DFT results

Formula  Space group  Case  Functional  Remark  Surface energy [J/m²]
Rh3Cu  P-6m2  (11-20) surface, 4.0 Å film  DFT (PBEsol)  -  2.57
(001) Sr₂SnS₃ surface  C2/c, no. 15  slab thickness = 11.9 Å  HISS  doubtful: it includes the strain energy of another functional's geometry  0.42
(100) YRh₂Zn₂ surface  P4/mbm, no. 127  slab thickness = 10.8 Å  HSE12  doubtful: it includes the strain energy of another functional's geometry  1.82
(001) KICl₂ surface  C2/c, no. 15  slab thickness = 4.3 Å  DFT-LDA  doubtful: it includes the strain energy of another functional's geometry  0.10
(0001) Rh₂Pt surface  P3̄m1, no. 164  slab thickness = 6.6 Å  HSE03+SOC  doubtful: it includes the strain energy of another functional's geometry  2.43
Ni2Se3  R-3c  (0001) surface, 13.0 Å film  HSE06 hybrid DFT  doubtful: it includes the strain energy of another functional's geometry  0.04
(101̄1) Ac₂S₂Te surface  P3̄m1, no. 164  slab thickness = 11.1 Å  r2SCAN meta-GGA  -  0.92
ScHfZn2  P4/mmm  (110) surface, 9.2 Å film  MS1  doubtful: it includes the strain energy of another functional's geometry  1.56
(100) Pd₈Ag surface  I4/mmm, no. 139  slab thickness = 8.3 Å  PET-OMAD-S (machine-learned potential)  -  1.91
(112̄0) Fe₃CoNi surface  R3m, no. 160  slab thickness = 4.9 Å  r2SCAN meta-GGA  not the ground state; doubtful: it includes the strain energy of another functional's geometry  2.27
UVC2  Pnma  (100) surface, 11.0 Å film  DFT (PBEsol)  -  3.58
(010) Fe₂Pt₂Pd₅ surface  C2/m, no. 12  slab thickness = 3.8 Å  r2SCAN meta-GGA  -  1.88
(101̄0) AgAlS₂ surface  R3̄m, no. 166  slab thickness = 10.1 Å  PET-OMat-S+D3(BJ) (machine-learned potential)  -  1.23
(001) MnP-type RhSb surface  -  slab thickness = 9.5 Å  HSE06 hybrid DFT  doubtful: it includes the strain energy of another functional's geometry  1.11
(112̄0) Al₃BN₂P₂ surface  P3m1, no. 156  slab thickness = 6.6 Å  vdW-DF-cx  doubtful: it includes the strain energy of another functional's geometry  0.98
Tl2CrF6  P-3m1  (10-11) surface, 10.4 Å film  CHGNet 0.3.0 (machine-learned potential)  -  0.08